ZrNb3Al2C2 (P3m1) by HSE06 hybrid DFT => density of states within about 0.2 eV of the Fermi level 0.325 states/eV per atom
FrInO2 (I-42d), under uniaxial strain of +2% in the [100] direction by r2SCAN meta-GGA => lattice constant c 8.407 Å, density 6.995 g/cm³, mean distance to the nearest neighbour 2.333 Å, shortest distance from O to its first shell of neighbours 2.061 Å, longest distance from O to its first shell of neighbours 2.068 Å, mean transverse strain -0.857 %